We ran r²SCAN on the (110) surface of Nb [Im-3m] and found that its molecular H2O adsorption energy (DFT, r2SCAN) is -0.60 eV. When ZnIn6Al2SnN10 [P1] is calculated with r²SCAN, the decomposition energy ΔEd (compound minus competing phases) is 24 meV atom⁻¹ and the cohesive energy is 4.09 eV/atom. When AsGeHf2IrLu [Pmmn, orthorhombic] is calculated with r²SCAN, the average volume per atom is 19.8 Å3/atom. We ran HSE on HoLaO4SiTe [Pbcm, orthorhombic] (remark: 4f levels left out) and found that its calculated Eg is 2.84 eV. When the (0001) surface of Hf8N8Te9 [R-3m, rhombohedral] is calculated with r²SCAN, the surface energy is 0.14 J/m2. We ran HSE on VO2F·H2O [Pc, monoclinic] and found that its calculated smallest direct gap is 3.64 eV. We ran r2SCAN+rVV10 on BaP4Re10Ta36 [P4/mmm, tetragonal] and found that its bulk modulus B0 is 189 GPa. When Cs4Ca3I10 [I4/mmm] is calculated with r2SCAN+rVV10, the elastic shear modulus is 7 GPa and the Young's modulus is 18 GPa. When NaNiO4V [P4122, tetragonal] is calculated with r²SCAN, the density is 4.36 g cm⁻³, the decomposition energy ΔEd (compound minus competing phases) is 5 meV atom⁻¹ and the cohesive energy is 5.22 eV/atom. When CY3 [C2/m, monoclinic] is calculated with r2SCAN+D4, the site magnetic moment (max.) is 0.11 μB and the spin polarization ratio at the Fermi energy (absolute value) is 56 %. When Mg7N18Ti10 [C2, monoclinic] is calculated with r²SCAN, the elastic shear modulus is 146 GPa and the Young's modulus is 353 GPa. When CsGaSi9Te2Zr6 [P-4m2, tetragonal] is calculated with r2SCAN+rVV10, the density is 5.57 g cm⁻³, the decomposition energy ΔEd (compound minus competing phases) is 33 meV atom⁻¹, the cohesive energy is 5.43 eV/atom and the N(EF) is 0.23 per eV per atom. When Be7CuS16TlZn7 [R3m, rhombohedral] is calculated with r²SCAN, the ΔEf is -0.93 eV/atom. When the (010) surface of wolframite-type MoO4Zn is calculated with r2SCAN+U+rVV10, the surface energy is 0.62 J/m2. When Al3BC [P63/mmc, hexagonal] is calculated with r²SCAN, the density is 2.85 g cm⁻³, the decomposition energy ΔEd (compound minus competing phases) is 8 meV atom⁻¹ and the cohesive energy is 5.11 eV/atom. When the (211) surface of RhPb2 [I4/mcm] is calculated with r²SCAN, the surface energy is 0.59 J/m2.